{"formula": "Ag2S2O7", "sg": "C2/m", "xc": "r2SCAN", "formation energy [eV atom⁻¹]": -1.02}
{"formula": "Mo3 Nb3 V2", "sg": "Immm, #71", "xc": "r2SCAN", "formation energy [eV atom⁻¹]": -0.09}